- rutile VO$_2$: HSE12s lowest zone-centre optic mode frequency (negative when imaginary) -124.5 cm^-1